First-principles data

When the (100) surface of Y4SiAs2Se in I-4m2 (11.5 Å film) is calculated with PBEsol, the calculated energy gap is 0.00 eV.
When a sheet of monoclinic Pd$_{2}$GeO$_{6}$ in C2/m, no. 12 (2-layer slab) is calculated with HSEsol, the calculated energy gap is 3.05 eV.